- CsLuC2O6 in C2/c, +2% uniaxial strain along [100], other dimensions held: r2SCAN mean NN distance 1.550 Å, smallest first-neighbour distance of oxygen 1.288 Å, longest O bond length in the first coordination shell 1.292 Å
- Fe2CoNi in P4/mmm, +1% uniaxial strain along [001], other dimensions held: PBE density of electronic states g(E) within roughly 0.2 eV on either side of the Fermi level 1.147 states/eV per atom, mean magnitude of the group velocity on the Fermi surface 2.376 10⁵ m/s, spin polarization near the Fermi level -75.31 %, largest local magnetic moment (spin contribution) 2.670 μ_B
- CuInO2 in P3m1: r²SCAN+D3(BJ)-ATM E_form -1.00 eV per atom
- SbAl2P3 in P3m1: PET-MAD-S 1.6 (machine-learned potential) mean atomic volume 23.7 Å³/atom
- WMo2 in Fmmm: PBE mean atomic volume 15.9 Å³/atom
- PtS2, 2D sheet: PBE electron affinity 4.59 eV
- VPt3Se8 in P-3m1, -2% uniaxial strain along [1-100]: PBE+D3(BJ) unit-cell edge length a 7.321 Å, c-axis lattice parameter 5.069 Å, mass density 8.832 g/cm^3, mean NN distance 2.509 Å, smallest first-neighbour distance of platinum 2.494 Å, longest Pt bond length in the first coordination shell 2.533 Å
- CdI2-type CoBr2, no spin: LDA energy relative to the ferromagnetically initialized state -23.35 meV per Co atom
- Sb2S3, 2D sheet, +4.8% uniaxial strain along a shortest lattice vector: PET-MAD-S 1.6 (machine-learned potential) E(ε) − E(0) 9.886 meV atom⁻¹, uniaxial stress (tension positive) 2.607 N/m
- TiVC2 in R-3m, +1% biaxial strain in the (11-20) plane: GFN1-xTB (tight binding) mean atomic volume 9.2 Å³/atom
- Al4PAsSb2 in R3m: PBEsol mean atomic volume 25.3 Å³/atom
- Zr3S2Se4, 2D sheet: LDA electron affinity 5.41 eV
- 1T-TiSe2 in P-3m1, -0.75% biaxial strain in the (0001) plane: r2SCAN density of electronic states g(E) within roughly 0.2 eV on either side of the Fermi level 0.251 states/eV per atom, mean magnitude of the group velocity on the Fermi surface 4.123 10⁵ m/s
- α-NiS, started as P-3m1: MACE-MPA-0 (machine-learned potential) E_form -0.27 eV per atom; vs expt.: formation enthalpy -92.8 kJ/mol (NiAs type, 298 K)
- ScB6N7 in Fmm2: r²SCAN+D3(BJ) mean atomic volume 9.3 Å³/atom
- K2Au3 in Immm, +3.6% biaxial strain in the (001) plane, other dimensions held: r²SCAN+D3(BJ) density of electronic states g(E) within roughly 0.2 eV on either side of the Fermi level 0.202 states/eV per atom
- MnCo4Ni3 in P-4m2: PET-OMat-S (machine-learned potential) softest optical mode frequency at q = 0 (negative if unstable) 151.4 cm⁻¹
- HfPtS4 in P2/m: LDA effective mass of electrons 0.45 m₀
- Al3In5O12 in P1: PBE mean atomic volume 10.9 Å³/atom
- BP in F-43m, on the lattice of BAs: GW (G₀W₀@PBE) calculated VBM–CBM gap 2.18 eV; vs expt.: unstrained BP (zinc blende, F-43m): band gap 2.0 eV
- LiRu6P4 in P-6m2: SevenNet-0 (machine-learned potential) (remark: doubtful: it relaxed to a cell whose proportions differ from the given one's by over 8%) C11 272.8 GPa, C12 193.6 GPa, C13 184.1 GPa, C33 257.3 GPa, C44 -6.92 GPa
- Pb2TiTaO6 in P4/mmm, +1% uniaxial strain along [100]: TPSS density of electronic states g(E) within roughly 0.2 eV on either side of the Fermi level 0.289 states/eV per atom, spin polarization near the Fermi level 24.95 %
- MgZnO2 in P3m1, -3.6% biaxial strain in the (0001) plane, other dimensions held: PBEsol effective mass of electrons 0.28 m₀
- SnSiGeC in R3m: WC DOS at EF 0.041 states/eV per atom